crystal, symmetry, system, method, longest Ni–neighbour distance in the first coordination sphere [Å], perpendicular strain ε⊥ along the (010) normal [%]
Co5Pd2Ni5, C2/m, -2% equibiaxial strain in (010), r2SCAN, 2.639, 2.266